Q: What does DFT-r2SCAN give for the nearest metal to an H on metal at an O vacancy holding two H (charge 0) in a-InZnO (In:Zn = 2:1) (remark: such values missed their lab check; a learned potential made the glass; some sites include a lasting rearrangement of the glass)?
A: The mean absolute ⁶⁷Zn NQCC (C_Q) across 4 sites where that atom is Zn is 24.2 MHz, the ⁶⁷Zn C_Q magnitude (min of 4 Zn sites) is 16.3 MHz, the maximum magnitude of the ⁶⁷Zn quadrupolar coupling constant C_Q over 4 sites where that atom is Zn is 31.1 MHz and the SD (1σ) of abs(C_Q) for ⁶⁷Zn over 4 Zn sites is 7.0 MHz.